First-principles data

Q: What does r2SCAN+U give for monoclinic cobalt metaborate (space group C2/c, monoclinic) (at 600 kelvin)?
A: The κ$_{L}$ ∥ a (within one 100 nm grain) is 4.5 W/mK, the b-axis lattice thermal conductivity of a single 100 nm grain is 6.2 W/mK and the κ$_{L}$ ∥ c (within one 100 nm grain) is 8.9 W/mK.